Calculated properties

compound; space group; theory; electron effective mass m* [m0]
LiCuAl2S4; I-4; r²SCAN, without spin-orbit coupling, over all directions; 0.43